Simulation summary

When the (10-1) surface plane of TiSe3 (titanium triselenide) (space group P2_1/m, monoclinic) (Se-terminated, with 2 Se beneath, from the bulk band edges) is calculated with r2SCAN+rVV10, the ionization potential is 4.88 eV.
When the (101) surface of tetragonal YNbO4 (space group I41/a) (ending in YO over O, O, Nb, O, O, Nb, O, O, YO and O, from the bulk band edges) is calculated with HSE, the ionization potential is 6.51 eV.